First-principles data

compound; space group; functional; result
orthorhombic ordered Mg0.8Zn0.2S0.8Te0.2; Imm2, no. 44; PET-MAD-S 1.6 (machine-learned potential); "isotropic shear modulus μ (Hill approximation) 21.90 GPa; VRH-averaged elastic modulus E 58.04 GPa; Hill-averaged Poisson ratio 0.325; speed of sound (longitudinal, polycrystalline) 5.391 km s⁻¹; polycrystalline shear wave velocity 2.744 km s⁻¹; Debye temperature from elastic constants 317.9 K"
Co4Cu5; I4/mmm; MACE-MPA-0 (machine-learned potential); "isotropic shear modulus μ (Hill approximation) 66.82 GPa; VRH-averaged elastic modulus E 175.0 GPa; elastic stiffness constant C11 263.4 GPa; elastic stiffness constant C12 69.10 GPa; elastic stiffness constant C13 127.9 GPa; elastic stiffness constant C33 202.0 GPa"
tetragonal WOI4; I4/m, no. 87; rVV10; "isotropic shear modulus μ (Hill approximation) 16.17 GPa; VRH-averaged elastic modulus E 41.37 GPa; Hill-averaged Poisson ratio 0.279"
cubic PdZrSi; F-43m, no. 216; PBEsol; "isotropic shear modulus μ (Hill approximation) 62.14 GPa; VRH-averaged elastic modulus E 164.2 GPa; elastic stiffness constant C11 213.8 GPa; elastic stiffness constant C12 122.2 GPa; elastic stiffness constant C44 76.23 GPa"
tetragonal AlYO2S; P4mm, no. 99; PBEsol; "isotropic shear modulus μ (Hill approximation) 69.26 GPa; VRH-averaged elastic modulus E 175.6 GPa; elastic stiffness constant C11 250.3 GPa; elastic stiffness constant C12 111.2 GPa; elastic stiffness constant C13 65.74 GPa"
monoclinic ordered Ba0.25Ca0.75ZnGe; C2/m, no. 12; PET-OMat-S (machine-learned potential); "isotropic shear modulus μ (Hill approximation) 28.10 GPa; VRH-averaged elastic modulus E 68.88 GPa; max. Γ phonon freq. (computed cell) 221.7 cm⁻¹; ΔH_mix relative to BaZnGe (P63/mmc) and CaZnGe (P63/mmc) 16.39 meV atom⁻¹; Hill-averaged Poisson ratio 0.226; speed of sound (longitudinal, polycrystalline) 4.100 km s⁻¹"
tetragonal Nb2V2CN3; P4mm, no. 99; PET-OMAD-S (machine-learned potential); "isotropic shear modulus μ (Hill approximation) 127.7 GPa; VRH-averaged elastic modulus E 334.3 GPa; elastic stiffness constant C11 476.1 GPa; elastic stiffness constant C12 236.2 GPa; elastic stiffness constant C13 168.8 GPa; elastic stiffness constant C33 533.2 GPa"
trigonal LaLi2NaSb2; P-3m1, no. 164; PBEsol; "isotropic shear modulus μ (Hill approximation) 33.20 GPa; VRH-averaged elastic modulus E 78.55 GPa; elastic stiffness constant C11 92.00 GPa; elastic stiffness constant C12 17.64 GPa; elastic stiffness constant C13 21.20 GPa"
tetragonal Mo6NbTi; P4/mmm, no. 123; PET-OMat-S (machine-learned potential); "isotropic shear modulus μ (Hill approximation) 77.28 GPa; VRH-averaged elastic modulus E 207.8 GPa; elastic stiffness constant C11 321.3 GPa; elastic stiffness constant C12 194.7 GPa; elastic stiffness constant C13 151.4 GPa; elastic stiffness constant C33 365.8 GPa"
trigonal VZrBr6; P-31m, no. 162; PET-OMat-S+D3(BJ) (machine-learned potential); "isotropic shear modulus μ (Hill approximation) 4.77 GPa; VRH-averaged elastic modulus E 12.69 GPa; elastic stiffness constant C11 21.55 GPa; elastic stiffness constant C12 5.27 GPa; elastic stiffness constant C13 2.92 GPa; elastic stiffness constant C33 53.98 GPa"
cubic CoCaNaH6; F-43m, no. 216; PBEsol; "isotropic shear modulus μ (Hill approximation) 33.26 GPa; VRH-averaged elastic modulus E 80.80 GPa; elastic stiffness constant C11 91.77 GPa; elastic stiffness constant C12 24.89 GPa; elastic stiffness constant C44 33.14 GPa"
Y2LuF3Br6; C2/m; SevenNet-l3i5+D3(BJ) (machine-learned potential); "isotropic shear modulus μ (Hill approximation) 12.22 GPa; VRH-averaged elastic modulus E 29.79 GPa; max. Γ phonon freq. (computed cell) 459.2 cm⁻¹; ΔH_mix relative to YFBr2 (Immm) and LuFBr2 (Immm) -0.475 meV atom⁻¹; Hill-averaged Poisson ratio 0.219"
monoclinic SnPb4Se5; C2/m, no. 12; PET-MAD-S 1.6 (machine-learned potential); "isotropic shear modulus μ (Hill approximation) 22.70 GPa; VRH-averaged elastic modulus E 58.77 GPa; Hill-averaged Poisson ratio 0.294; speed of sound (longitudinal, polycrystalline) 3.194 km s⁻¹; polycrystalline shear wave velocity 1.724 km s⁻¹; Debye temperature from elastic constants 186.1 K"
tetragonal BaZn2GeGa; I4mm, no. 107; SevenNet-0 (machine-learned potential); "isotropic shear modulus μ (Hill approximation) 11.45 GPa; VRH-averaged elastic modulus E 31.64 GPa; elastic stiffness constant C11 61.46 GPa; elastic stiffness constant C12 31.19 GPa; elastic stiffness constant C13 38.60 GPa; elastic stiffness constant C33 60.57 GPa"
trigonal Cd3HgMg2S3Te3; P31m, no. 157; PBEsol; "isotropic shear modulus μ (Hill approximation) 13.93 GPa; VRH-averaged elastic modulus E 38.03 GPa; max. Γ phonon freq. (computed cell) 350.7 cm⁻¹; ΔH_mix relative to MgCdSTe (P3m1) and HgCdSTe (P3m1) 0.448 meV atom⁻¹; Hill-averaged Poisson ratio 0.365; speed of sound (longitudinal, polycrystalline) 3.580 km s⁻¹"
tetragonal Ga3Sc2La; P4/mmm, no. 123; PET-OMAD-S (machine-learned potential); "isotropic shear modulus μ (Hill approximation) 28.33 GPa; VRH-averaged elastic modulus E 75.06 GPa; elastic stiffness constant C11 79.03 GPa; elastic stiffness constant C12 64.58 GPa; elastic stiffness constant C13 66.03 GPa; elastic stiffness constant C33 95.80 GPa"
tetragonal ordered In0.25Ga0.5Al0.25Sb; I-4, no. 82; PBEsol; "isotropic shear modulus μ (Hill approximation) 27.53 GPa; VRH-averaged elastic modulus E 69.74 GPa; elastic stiffness constant C11 75.73 GPa; elastic stiffness constant C12 37.27 GPa; elastic stiffness constant C13 37.07 GPa"
tetragonal IrNbTi2; P4_2/mmc, no. 131; SevenNet-l3i5 (machine-learned potential); "isotropic shear modulus μ (Hill approximation) 34.47 GPa; VRH-averaged elastic modulus E 97.53 GPa; elastic stiffness constant C11 220.3 GPa; elastic stiffness constant C12 163.0 GPa; elastic stiffness constant C13 169.0 GPa; elastic stiffness constant C33 292.7 GPa"
tetragonal ordered CdGe0.5Si0.5Sb2; I-4, no. 82; PET-MAD-S 1.6 (machine-learned potential); "isotropic shear modulus μ (Hill approximation) 23.18 GPa; VRH-averaged elastic modulus E 59.83 GPa; elastic stiffness constant C11 70.16 GPa; elastic stiffness constant C12 37.29 GPa; elastic stiffness constant C13 37.39 GPa; elastic stiffness constant C33 64.22 GPa"
orthorhombic Pb3Si5; Pmm2, no. 25; PET-MAD-S 1.6 (machine-learned potential); "isotropic shear modulus μ (Hill approximation) 24.65 GPa; VRH-averaged elastic modulus E 64.64 GPa; max. Γ phonon freq. (computed cell) 451.5 cm⁻¹; Hill-averaged Poisson ratio 0.311; speed of sound (longitudinal, polycrystalline) 3.921 km s⁻¹; polycrystalline shear wave velocity 2.053 km s⁻¹"
NaBaLaI6; P3; MACE-MPA-0 (machine-learned potential); "isotropic shear modulus μ (Hill approximation) 9.82 GPa; VRH-averaged elastic modulus E 25.54 GPa; elastic stiffness constant C11 31.26 GPa; elastic stiffness constant C12 13.59 GPa; elastic stiffness constant C13 18.13 GPa; elastic stiffness constant C33 29.85 GPa"
orthorhombic Hf3NbC4; Pmmm, no. 47; MACE-MPA-0 (machine-learned potential); "isotropic shear modulus μ (Hill approximation) 200.8 GPa; VRH-averaged elastic modulus E 490.8 GPa; Hill-averaged Poisson ratio 0.222; speed of sound (longitudinal, polycrystalline) 7.006 km s⁻¹; polycrystalline shear wave velocity 4.189 km s⁻¹; Debye temperature from elastic constants 598.4 K"
SrK2SiS3Se; P1; PET-MAD-S 1.6 (machine-learned potential); "isotropic shear modulus μ (Hill approximation) 11.70 GPa; VRH-averaged elastic modulus E 30.44 GPa; Hill-averaged Poisson ratio 0.301; speed of sound (longitudinal, polycrystalline) 3.797 km s⁻¹; polycrystalline shear wave velocity 2.025 km s⁻¹; Debye temperature from elastic constants 224.9 K"
CaPbCdO2ICl; Cm; MACE-MPA-0+D3(BJ) (machine-learned potential); "isotropic shear modulus μ (Hill approximation) 17.93 GPa; VRH-averaged elastic modulus E 47.13 GPa; max. Γ phonon freq. (computed cell) 488.9 cm⁻¹; ΔH_mix relative to CaPbCdO2Cl2 (Cm) and CaPbCdO2I2 (Cm) 4.684 meV atom⁻¹; Hill-averaged Poisson ratio 0.314; speed of sound (longitudinal, polycrystalline) 3.406 km s⁻¹"
orthorhombic ordered Cd0.25Hg0.5Zn0.25Te; Amm2, no. 38; PBEsol; "isotropic shear modulus μ (Hill approximation) 15.49 GPa; VRH-averaged elastic modulus E 41.51 GPa; max. Γ phonon freq. (computed cell) 164.9 cm⁻¹; ΔH_mix relative to Cd3ZnTe4 (Amm2) and Hg3ZnTe4 (Amm2) 1.788 meV atom⁻¹; Hill-averaged Poisson ratio 0.340; speed of sound (longitudinal, polycrystalline) 3.036 km s⁻¹"
monoclinic CdAuI3; C2/m, no. 12; rVV10; "isotropic shear modulus μ (Hill approximation) 6.08 GPa; VRH-averaged elastic modulus E 16.76 GPa; Hill-averaged Poisson ratio 0.378"
monoclinic W2VN3; Cm, no. 8; PET-MAD-S 1.6 (machine-learned potential); "isotropic shear modulus μ (Hill approximation) 150.0 GPa; VRH-averaged elastic modulus E 390.0 GPa; Hill-averaged Poisson ratio 0.300; speed of sound (longitudinal, polycrystalline) 6.312 km s⁻¹; polycrystalline shear wave velocity 3.372 km s⁻¹; Debye temperature from elastic constants 526.4 K"
rhombohedral LuRb3Br6; R-3, no. 148; PBEsol; "isotropic shear modulus μ (Hill approximation) 4.10 GPa; VRH-averaged elastic modulus E 11.06 GPa; elastic stiffness constant C11 22.58 GPa; elastic stiffness constant C12 12.46 GPa; elastic stiffness constant C13 7.94 GPa"
rhombohedral ordered Hg0.5Cd0.5S0.5Se0.5; R3m, no. 160; PET-MAD-S 1.6 (machine-learned potential); "isotropic shear modulus μ (Hill approximation) 14.35 GPa; VRH-averaged elastic modulus E 39.35 GPa; elastic stiffness constant C11 75.54 GPa; elastic stiffness constant C12 41.75 GPa; elastic stiffness constant C13 35.91 GPa; elastic stiffness constant C33 79.62 GPa"
hexagonal K3As; P6_3/mmc, no. 194; PBEsol; "isotropic shear modulus μ (Hill approximation) 6.88 GPa; VRH-averaged elastic modulus E 17.77 GPa; elastic stiffness constant C11 25.40 GPa; elastic stiffness constant C12 13.23 GPa; elastic stiffness constant C13 4.69 GPa; elastic stiffness constant C33 32.30 GPa"
monoclinic ordered Cd0.25Zn0.75Se0.25Te0.5S0.25; Pm, no. 6; PET-MAD-S 1.6 (machine-learned potential); "isotropic shear modulus μ (Hill approximation) 22.57 GPa; VRH-averaged elastic modulus E 59.08 GPa; max. Γ phonon freq. (computed cell) 266.8 cm⁻¹; ΔH_mix relative to CdZn3SeTe3 (Amm2) and CdZn3SeS3 (Amm2) 23.96 meV atom⁻¹; Hill-averaged Poisson ratio 0.309; speed of sound (longitudinal, polycrystalline) 3.909 km s⁻¹"
orthorhombic Co2LuB2; Fddd, no. 70; SevenNet-l3i5 (machine-learned potential); "isotropic shear modulus μ (Hill approximation) 41.24 GPa; VRH-averaged elastic modulus E 114.5 GPa; Hill-averaged Poisson ratio 0.389; speed of sound (longitudinal, polycrystalline) 5.061 km s⁻¹; polycrystalline shear wave velocity 2.161 km s⁻¹; Debye temperature from elastic constants 319.2 K"